| formula | symmetry | method | remark | result | lab value |
|---|---|---|---|---|---|
| BiOCl on MoSeS | - | r²SCAN+rVV10 with HSE06 band edges | this method failed a lab check: barrier for holes | hole barrier from the lower sheet into the upper 1.87 eV | - |
| BiClTe on BiOBr | - | r²SCAN+rVV10 with HSE06 band edges | this method failed a lab check: barrier for holes | hole barrier from the lower sheet into the upper -1.96 eV | - |
| Mo0.75W0.25Te2 on ZrNCl | - | r²SCAN+rVV10 with HSE06 band edges | - | electron barrier from the lower sheet into the upper 0.915 eV | - |
| hexagonal Na3Sb(0001) on a hexagonal WSe2(0001) substrate | - | r²SCAN+rVV10 | - | work of separation 0.358 J/m²; shortest distance across 3.02 Å; interface dipole -1.34 eV | - |
| junction between AlGaN (18.75% Al) and AlGaN (68.75% Al) on Al0.1875Ga0.8125N(0001) | - | HSE06+SOC | - | electron barrier from the first layer into the second 0.615 eV; theoretical first layer's gap 3.60 eV; theoretical second layer's gap 4.54 eV | - |
| Sc3Si5 on Si(111) | - | r²SCAN with HSE06 band edges | - | electron barrier 0.172 eV; hole barrier 0.947 eV | - |
| monoclinic MoO2(10-1) on an orthorhombic TaVO5(100) substrate | - | r²SCAN+rVV10 | - | shortest distance across 1.79 Å; interface dipole -1.49 eV | - |
| Rh(111) deposited on SrO(001) | - | r²SCAN+rVV10 | - | spacing 2.50 Å | - |
| hexagonal CaIn2P2(10-10) on a rhombohedral KErTe2(0001) substrate | - | r²SCAN+rVV10 | - | work of separation 0.309 J/m²; shortest distance across 3.09 Å; interface dipole 2.44 eV | - |
| Sn(SeO3)2 (stannic selenite) | P2_1/c | r²SCAN+rVV10 | - | formation energy -1.2 eV/atom | - |
| Y(0001) on SrF2(111) (fluorite structure) | - | r²SCAN+rVV10 | this method failed a lab check: a work of adhesion's change between two substrates | work of separation 0.680 J/m²; work of adhesion (at most twice the metal's surface energy) 0.677 J/m²; contact angle 116 degrees | - |
| P63/mmc Pt2Si3(0001) on P-3m1 CaMg2As2(0001) | - | r²SCAN+rVV10 | - | shortest distance across 2.44 Å | - |
| A15 Nb3Au(100) on an orthorhombic CaMnO3(010) substrate | - | r²SCAN+rVV10 | this method failed a lab check: work of separation | work of separation 5.70 J/m² | - |
| Fd-3m Si(100) on P42/mnm GeO2(100) | - | r²SCAN+rVV10 with HSE06 band edges | - | valence offset (film less substrate) 3.42 eV; conduction offset (film less substrate) 0.790 eV | - |
| R-3m B13C2(01-15) on P42/mnm CrO2(100) | - | r²SCAN+rVV10 | - | work of separation 4.28 J/m²; shortest distance across 1.43 Å; contact potential -0.960 eV | - |
| orthorhombic Pb2OClF(010) on a tetragonal AlInP2(112) [zincblende (110)] substrate, coincidence cell 4 | - | r²SCAN+rVV10 | - | work of separation 0.604 J/m²; shortest distance across 2.27 Å; interface dipole -0.466 eV | - |
| F-43m ZnSe(110) on Cmcm InPO4(112) | - | r²SCAN+rVV10 with HSE06 band edges | - | valence offset (film less substrate) 2.69 eV; conduction offset (film less substrate) 0.501 eV | - |
| trigonal Tm2O2S(0001) on a cubic SrSe(100) substrate | - | r²SCAN+rVV10 | - | work of separation 0.578 J/m²; shortest distance across 2.60 Å; interface dipole 0.429 eV | - |
| junction between AlAsSb (50% Sb) and GaAsSb (50% Sb) on GaAs0.5Sb0.5(001) | - | HSE06+SOC | - | electron barrier from the first layer into the second -0.370 eV; hole barrier from the first layer into the second -0.442 eV; theoretical first layer's gap 1.57 eV; theoretical second layer's gap 0.754 eV | - |
| Pnma TlF3(010) on C2/m Ga2O3(100) | - | r²SCAN+rVV10 with HSE06 band edges | - | valence offset (film less substrate) -2.67 eV; conduction offset (film less substrate) -3.60 eV | - |
| PtSSe on Mo0.25W0.75Te2 | - | r²SCAN+rVV10 | - | binding energy 15.8 meV/Å²; spacing 3.68 Å; interface dipole 0.0676 eV | - |
| Ba0.5Pb0.5TiO3/SrSn0.5Ti0.5O3 on GdScO3(001) | - | a dielectric-dependent hybrid+SOC | - | hole barrier from the first layer into the second 1.23 eV; theoretical first layer's gap 2.55 eV; theoretical second layer's gap 5.21 eV | - |
| hexagonal ZnO(10-10)/SiC(111)B [F-43m] | - | r²SCAN+rVV10 with HSE06 band edges | - | valence offset (film less substrate) -2.28 eV; conduction offset (film less substrate) -1.98 eV | the interface of SiC with ZnO (wurtzite): valence band offset = 1.38 eV (in size, film, on 6H-SiC, type-II, XPS), conduction band offset = 1.01 eV (in size, film, on 6H-SiC, type-II, XPS) |
| junction between SrSnO3 and AgTaO3 on AgTaO3(001) | - | a dielectric-dependent hybrid+SOC | this method failed a lab check: barrier for electrons | electron barrier from the first layer into the second -0.114 eV | - |
| La2ZnNiO6 | R-3 | r²SCAN+U | - | shear modulus 62 GPa; Young's modulus 166 GPa | - |
| ZrNI/GeBi2Te4 bilayer | - | HSE06 with r²SCAN's spin-orbit shift | - | theoretical upper sheet's gap 1.17 eV | - |
| tetragonal PrOI(001)/monoclinic Ga2O3(100) | - | r²SCAN+rVV10 with HSE06 band edges | 4f levels left out | valence offset (film less substrate) 0.996 eV; conduction offset (film less substrate) 1.15 eV | - |
| P213 CoSi(100) on Fm-3m KCl(100) | - | r²SCAN+rVV10 | this method failed a lab check: work of separation | work of separation 0.663 J/m² | - |
| cubic SrF2(110) on a tetragonal BaTiO3(110) substrate | - | r²SCAN+rVV10 | - | work of separation 0.907 J/m²; shortest distance across 2.40 Å; interface dipole -1.43 eV | - |
| post-perovskite CaPtO3(010) on a rhombohedral RbPrSe2(0001) substrate | - | r²SCAN+rVV10 | - | work of separation 1.64 J/m²; shortest distance across 2.57 Å; interface dipole 1.07 eV | - |
| tetragonal FePt(100) on a rhombohedral LaAlO3(10-14) substrate | - | r²SCAN+rVV10 | - | shortest distance across 2.01 Å; interface dipole 0.156 eV | - |
| PrRu2Ge2 | I4/mmm | r2SCAN meta-GGA | - | shear modulus 71 GPa; Young's modulus 180 GPa | - |